Calculated properties

According to r2SCAN, Cd incorporated on the Ga sublattice (Cd_Ga) (3-fold site) in Ga2B5N6As (Cm) (1 out of 6) has an a of 9.534 Å, a b of 2.807 Å, a cell parameter along the c axis of 8.945 Å, a doped-site bond distance d_avg, averaged over the 3 nearest neighbours of 2.083 Å and a volume change per atom of 1.392 %.

At the AK13 level, a neutral Co-on-P antisite in CoPSe (P213) (48-atom cell) shows a calculated max. energy gap near EF of 0.913 eV and a calculated occupied-unoccupied gap of 0.913 eV.